DFT results

Formula, Symmetry, Case, Functional, Result
SnGeSeTe(11-20) slab, R3m, 8.4 Å film, HSE06@PBE, theoretical band gap 0.96 eV
Zr2GeSiO8, I-4, "neutral interstitial Si, 24-atom cell, from the pure elements", SevenNet-l3i5 (machine-learned potential), formation energy 3.24 eV